Simulation summary

Compound & Symmetry & Case & Theory & Remark & Result \\
\hline
iridium (111) surface with adsorbed CHC & - & 1.03 nm² cell & r2SCAN+rVV10//rev-vdW-DF2 & - & mean reaction energy per adsorbate for forming the adlayer from CH4(g) and H2(g), at 1.0 nm⁻² 2.61 eV; mean reaction energy per adsorbate for forming the adlayer from CH4(g) and H2(g), at 1.9 nm⁻² 2.70 eV; mean reaction energy per adsorbate for forming the adlayer from CH4(g) and H2(g), at 2.9 nm⁻² 2.76 eV; mean reaction energy per adsorbate for forming the adlayer from CH4(g) and H2(g), at 3.9 nm⁻² 2.82 eV \\
bulk LiF crystal & Fm-3m & etch reaction LiF(s) + 2 CO(g) → LiF(CO)2(g) & HSE06-D3(BJ)//r2SCAN+rVV10 & only r2SCAN+rVV10 has a lab check's verdict & net reaction energy per atom removed 2.46 eV \\